First-principles data

Crystal  Space group  System  Functional  Result
Ta-Ru-Co compound Ta2RuCo5  Cmmm, No. 65  W_Ta center, substituted fraction x = 1/8  DFT-r2SCAN  a 7.290 angstrom; unit-cell edge length b 7.318 angstrom; unit cell dimension c 3.642 angstrom; doped-site bond distance d_avg, averaged over the 12 nearest neighbours 2.553 angstrom; per-atom volume change ΔV/V_0 -0.437 %
Co7Ti4Ge3Si3  R3m, No. 160  Ni_Co center (12-fold site), substituted fraction x = 1/14  DFT-r2SCAN  a 10.62 angstrom; unit cell dimension c 6.521 angstrom; doped-site bond distance d_avg, averaged over the 12 nearest neighbours 2.560 angstrom; per-atom volume change ΔV/V_0 0.199 %